DFT results

At the PBE0-D3(BJ)//ωB97X-D3(BJ) level, the gas-phase protolysis NbCp(CO)4 + HCOOH → Nb(HCOO)(CO)4 + CpH (remark: the same calculation in ωB97M-V missed its lab check on activation energies) shows an activation enthalpy at 298 K (from separated reactants, singlet path) of 139.7 kJ/mol.
At the r²SCAN+rVV10 level, HfO₂ (polar orthorhombic, Pca2_1) with Mg on 3.12% of cation sites and O-site vacancies of which 1.56% of O sites are compensating and 3.12% uncompensated (stress-free, one quasi-random Hf31MgO61 cell) shows an effective coordination number of Mg of 5.6, a mean bond length of Mg of 2.105 Å, an effective coordination number of Hf of 6.5, a mean bond length of Hf of 2.124 Å, an effective coordination number of O of 3.4 and a mean bond length of O of 2.124 Å.